## SnSb (space group No. 119), (100) slab, film thickness 12.1 Å
optB88-vdW results
density of states within about 0.2 eV of the Fermi energy: 0.463 states/eV per atom

## TiGeSi (space group No. 22)
rSCAN results
density of states within about 0.2 eV of the Fermi energy: 0.340 states/eV per atom

## HfMoCN (space group No. 156), (112̄0) slab, film thickness 4.5 Å
DFT (r2SCAN) results
density of states within about 0.2 eV of the Fermi energy: 0.691 states/eV per atom

## Li₂AgCd (space group No. 216), (110) slab, film thickness 4.6 Å
DFT-PBEsol results
remark: doubtful
density of states within about 0.2 eV of the Fermi energy: 0.374 states/eV per atom

## NbWMoS₆ (space group No. 8), two-dimensional crystal, 2L
r2SCAN+rVV10 results
density of states within about 0.2 eV of the Fermi energy: 0.322 states/eV per atom

## Tc (space group No. 225)
DFT-PBE results
density of states within about 0.2 eV of the Fermi energy: 1.122 states/eV per atom
average band velocity magnitude at EF: 6.708 10⁵ m/s

## AlCu, slab cut parallel to the (112̄0) plane, around 8 angstroms thick, outermost aluminum swapped out for tin
DFT (r2SCAN) results
remark: doubtful
density of states within about 0.2 eV of the Fermi energy: 0.322 states/eV per atom

## Sn₄C₃Ge (space group No. 160), (112̄0) slab, film thickness 9.4 Å
PBE+D3(BJ) results
remark: doubtful
density of states within about 0.2 eV of the Fermi energy: 0.178 states/eV per atom

## Au2AgSn (space group Cmcm), (110) surface, 10.2 Å film
DFT (r2SCAN) results
remark: doubtful
density of states within about 0.2 eV of the Fermi energy: 0.273 states/eV per atom

## A15 W, (111) slab, film thickness 8.4 Å
DFT (r2SCAN) results
density of states within about 0.2 eV of the Fermi energy: 0.823 states/eV per atom

## 3R-TaS₂ (space group No. 160)
rSCAN results
density of states within about 0.2 eV of the Fermi energy: 0.707 states/eV per atom
average band velocity magnitude at EF: 2.839 10⁵ m/s

## CoNiSi₄ (space group No. 123), (101) slab, film thickness 9.3 Å
PW91 results
density of states within about 0.2 eV of the Fermi energy: 0.232 states/eV per atom